Task: estimate the DFT (PBEsol) result for the (10-10) facet of TaCrC2 [R-3m, #166] (t_film = 5.3 Å).
Answer: specific surface energy 3.10 J m-2

Q: What does SevenNet-0 (machine-learned potential) give for Sc2Sb2Se3Te3 [Pm, #6]?
A: The mean atomic volume is 32.3 Å3/atom.

Q: What does RPBE give for P substituting for C (site 1 of 2) in graphite (C) [P63/mmc] (1 in 36) (remark: doubtful: the moment doesn't fit the electron count, so bands are partly filled on this k-mesh)?
A: The total spin magnetic moment of the cell is 0.656 μB and the max. atomic spin moment ms is 0.068 μB.

Task: estimate the MACE-MPA-0 (machine-learned potential) result for the (100) facet of PbSbO2Br [I4mm, #107] (t_film = 5.9 Å).
Answer: specific surface energy 0.37 J m-2

Task: estimate the PET-OMat-S (machine-learned potential) result for P substituting for S in Pt3SSe5 [P3m1, #156] (site fraction 1/4) (remark: doubtful: it includes the strain energy of another functional's geometry).
Answer: substitutional energy 0.20 eV

Task: estimate the HSE06@PBE result for a two-dimensional crystal of antimony trisulfide (Sb2S3) [C2/m, #12] (layer number N = 1).
Answer: calculated Eg 1.98 eV
When bulk Sb2S3 (Pnma) is measured, the band gap is 1.68 eV.

Task: estimate the SCAN result for Sc substituting for Sr in NbTiSr2O6 [I4/m, #87] (site fraction 1/6) (remark: doubtful: it includes the strain energy of another functional's geometry).
Answer: substitutional energy 1.84 eV

Q: What does DFT (PBEsol) give for the (0001) surface of alpha-Ga2O3 [R-3c] (4.5 Å film)?
A: The nearest-neighbor distance averaged over all atoms is 1.827 Å, the extent of the slab's atomic coordinates along the surface normal is 2.783 Å and the shortest nearest-neighbor distance is 1.790 Å.

Task: estimate the PET-OMAD-S (machine-learned potential) result for the (010) facet of Ga2AlInS6 [Cm, #8] (t_film = 7.4 Å).
Answer: specific surface energy 0.52 J m-2

Task: estimate the DFT (PBE) result for the (010) facet of monoclinic zirconia (t_film = 5.2 Å) (remark: doubtful: it includes the strain energy of another functional's geometry).
Answer: specific surface energy 2.26 J m-2
As measured, ZrO2 (monoclinic, P21/c) has a mean surface energy of 1.9 J/m² (surface enthalpy, derived from calorimetric data).

Task: estimate the DFT (PBEsol) result for Ta substituting for Zr (6-fold site) in Zr7Ba2O16 [R-3, #148] (site fraction 1/7).
Answer: calculated maximum gap around the Fermi energy 3.641 eV and calculated HOMO-LUMO gap 0.000 eV

Task: estimate the DFT (PBEsol) result for a neutral Mo vacancy defect in MoTi [Cmmm, #65] (32-atom cell, Mo-rich growth conditions) (remark: doubtful: it includes the strain energy of another functional's geometry).
Answer: formation enthalpy 2.74 eV